First-principles data

According to r2SCAN+rVV10, Ge(100)-(2×1):H (one H per dimer atom) with 18.8 O per nm² adsorbed (1.28 nm² supercell) (remark: a rebuilt layer, which a real surface needn't reach; from a provisional projection) has a mean O-Ge ICOHP (added O bonded to 2 Ge) of -7.79 eV and a mean O-Ge bond order ICOBI (added O bonded to 2 Ge) of 0.78.